amorphous InGaZnO4, In atom (bonded to 5 O; 3.13 Å from the defect) at an O vacancy holding one H (charge +1; as H on metal; the missing O was bonded to 3 In; nearest metals In at 2.0 Å, In at 2.1 Å, In at 2.3 Å, Zn at 3.1 Å and In at 3.1 Å) by r2SCAN meta-GGA (remark: such values missed their lab check, which had only other elements; a learned potential made the glass) -> quadrupole coupling C_Q of ¹¹⁵In 201 MHz, field-gradient asymmetry η 0.76